Computed values

| compound | symmetry | case | functional | result |
|---|---|---|---|---|
| Fe22GaB6 | Fm-3m, #225 | (110) facet | r2SCAN | surface energy 2.47 J/m2 |
| Mo2PtN | P63/mmc | - | r2SCAN | shear modulus 102 GPa; Young's modulus 274 GPa |
| Cu7HfGeMo3O20 | P1, #1 | - | HSE06 | computed band gap 2.77 eV |
| Sr5Y2Pd17 | Cmm2, #35 | neutral V_Pd, Pd-rich limit | r2SCAN | formation energy 0.44 eV |
| MgTh2N3 | Immm, #71 | - | r2SCAN | net magnetic moment 0.00 μB/atom |
| Ni3Ga2Al | P1, #1 | - | r2SCAN | volume 12.1 Å³/atom |
| Ba4Nd2Cu5TaO14 | P4/mbm, #127 | (100) facet | r2SCAN | surface energy 1.19 J/m2 |
| MoB6O12 | R-3, #148 | - | r2SCAN | mean surface energy of the equilibrium shape 0.56 J/m²; flatness of the equilibrium shape 1; elongation of the equilibrium shape 1.01; sphericity of the equilibrium shape 0.90; formation energy of a 5 nm particle -2.324 eV per atom |
| TiTa3Re4 | R-3m, #166 | (01-15) facet | r2SCAN | work function 4.39 eV |
| Cs2GaTaSe4S | P21 | - | DD-r2SCANH with spin-orbit coupling | computed band gap 1.42 eV |
| Ag3Br4 | R-3m | (0001) surface | r2SCAN+rVV10 | surface energy 0.13 J/m2 |
| Sn2Se3 | P21/m, #11 | - | r2SCAN+rVV10 | computed band gap 0.00 eV |